Calculated properties

* tungsten nitride (WN2) [No. 181]: r²SCAN+D3(BJ) formation energy -0.3 eV per atom
* calcium lanthanum iron carbide (Ca3LaFe4C4) [No. 107]: BEEF-vdW formation energy -0.1 eV per atom
* L12 InAg3: RPA@r²SCAN formation energy -0.1 eV per atom
* MnAu4 [C2/m]: SevenNet-l3i5 (machine-learned potential) (remark: not the ground state) formation energy -0.1 eV per atom
* TiHf2CN [No. 160]: r²SCAN formation energy -1.3 eV per atom
* Zr2Si3C5 [Imm2]: PET-OMat-S (machine-learned potential) formation energy -0.1 eV per atom
* Ag3VS2Te2 [Cmm2]: mBEEF formation energy -0.4 eV per atom
* ZnAu2GeS4 [No. 82]: PET-MAD-S 1.6 (machine-learned potential) formation energy -0.3 eV per atom
* Sn2Pb3Se4Te [No. 160]: optB88-vdW formation energy -0.5 eV per atom
* MnFeNi intermetallic [No. 44]: SevenNet-0 (machine-learned potential) formation energy 0.1 eV per atom
* ScSrBaSbO6 [No. 216]: r²SCAN formation energy -3.0 eV per atom
* barium strontium calcium oxide (BaSr3Ca2O6) [No. 12]: SevenNet-l3i5+D3(BJ) (machine-learned potential) formation energy -2.8 eV per atom